Computed values

We ran HSE on Au2 K1 O4 P1 (No. 121) (remark: doubtful: it includes the strain energy of another functional's geometry) and found that its formation energy from the elements is -1.22 eV/atom.
When Zn2SO4 (P2/c) is calculated with MACE-MPA-0+D3(BJ) (machine-learned potential), the formation energy from the elements is -1.31 eV/atom.
When Ni1 W2 (No. 140) is calculated with GGA-PBEsol, the formation energy from the elements is 0.07 eV/atom.
We ran HSE on Ag1 Cd1 Cu1 S4 Si1 (No. 82) and found that its formation energy from the elements is -0.59 eV/atom.
When V3InN (Cmcm) is calculated with MACE-MPA-0 (machine-learned potential), the formation energy from the elements is -0.49 eV/atom.
When Hg2 S1 Sn2 Te3 (No. 47) is calculated with GGA-PBEsol, the formation energy from the elements is -0.21 eV/atom.
When Pb1 Sn1 Ti4 (No. 187) is calculated with GGA-PBEsol, the formation energy from the elements is -0.25 eV/atom.
We ran r2SCAN+rVV10 on Be1 Cd3 S2 Se2 (No. 160) (remark: doubtful: it includes the strain energy of another functional's geometry) and found that its formation energy from the elements is -0.71 eV/atom.
When Cu2 Ga1 S4 V1 (No. 82) is calculated with revTPSS (remark: doubtful: it includes the strain energy of another functional's geometry), the formation energy from the elements is -0.48 eV/atom.
When AsN2F5 (Immm) is calculated with PET-MAD-S 1.6+D3(BJ) (machine-learned potential), the formation energy from the elements is -1.66 eV/atom.
We ran HSE on Au1 Br2 I3 K2 (No. 2) and found that its formation energy from the elements is -0.99 eV/atom.
Experimentally, TiN (NaCl type, Fm-3m) has a formation enthalpy of -336 kJ/mol (298 K). When TiN (F-43m) is calculated with LDA (remark: doubtful: it includes the strain energy of another functional's geometry), the formation energy from the elements is -1.71 eV/atom.
When Pb3 S7 Zn4 (No. 8) is calculated with GGA-PBEsol, the formation energy from the elements is -0.57 eV/atom.
We ran LDA on Hf3TiSe8 (R-3m) and found that its formation energy from the elements is -1.26 eV/atom.
We ran PET-OMat-S (machine-learned potential) on Hg3 Mg1 Se3 Te1 (No. 38) and found that its formation energy from the elements is -0.42 eV/atom.
When Pd1 S1 Sn1 (No. 29) is calculated with GGA-PBEsol, the formation energy from the elements is -0.56 eV/atom.